{"compound": "hydroxylated hexagonal La2O3(0001), with 10.0 OH per nm²", "system": "surface O atom (bonded to 3 La, and to Al of the adsorbate; 0.8 Å below the adsorbate-free surface's top heavy atom) beside the adsorbed product of the step O-AlEt2* + H2O → O-AlEt(OH)* + C2H6 (earlier: AlEt3 monomer binds at O-H and loses Et as C2H6), coverage 0.83 per nm²", "method": "r²SCAN ΔSCF on r²SCAN+rVV10 geometries", "remark": "its lab check passed, but had no case like this; one of several forms of this termination; the surface is metastable, as it has a lower form; the product may have lower forms; a little less sure, as it converged slowly", "O 1s BE (vs. E_vac of the adsorbate-free surface, one-point calibration to experiment) [eV]": 532.88}
{"compound": "polar orthorhombic (Pca21) Hf0.5Zr0.5O2 with Ta on 12.5% of the cation sites and N on 6.25% of the anion sites", "system": "stress-free, one quasi-random Hf14Zr14Ta4O60N4 cell, single domain, axis 1 the long one and 3 along the polarization as counted from fluorite", "method": "r²SCAN+rVV10", "remark": "not checked against measurements", "piezoelectric charge constant d33 [pm/V]": -1.4, "piezoelectric charge constant d31 [pm/V]": -3.5, "piezoelectric charge constant d32 [pm/V]": -2.3, "piezoelectric charge constant d15 [pm/V]": -3.6, "piezoelectric charge constant d24 [pm/V]": 7.9, "d33,f of a substrate-clamped film along the c axis [pm/V]": -3.20}